Crystal & System & Method & Remark & E_C of PtSe2 relative to E_vac on the polar-layer side of the stack [eV] \\
\hline
monolayer PtSe2 on a polar monolayer of CuBiP2Se6 & √3×√3 on 1×1 cells, rotated by 30°, the polar layer strained to fit, the polar layer's dipole towards PtSe2, which lies on its side with the Cu & rev-vdW-DF2 & not checked against measurements & -4.686 \\